First-principles data

| formula | system | method | remark | initial-state chemical shift of the Zn 1s binding energy from its mean in the defect-free film [eV] | defect-induced initial-state shift in the Zn 1s binding energy of the same atom [eV] |
|---|---|---|---|---|---|
| low-density amorphous InGaZnO₄ (4.75 g/cm³) | Zn atom (bonded to 3 O; to 4 O without the defect; 3.00 Å from the defect) at an O vacancy (charge +2; the missing O was bonded to 2 Ga and 1 Zn; nearest metals Ga at 2.5 Å, Ga at 2.9 Å, Zn at 3.0 Å, Ga at 3.6 Å and In at 3.8 Å) | DFT (r2SCAN) | not checked against measurements; a learned potential made the glass; without the cell's charged background, about 0.2 eV higher per unit of positive charge; with the core hole its sign may differ | 0.20 | 0.93 |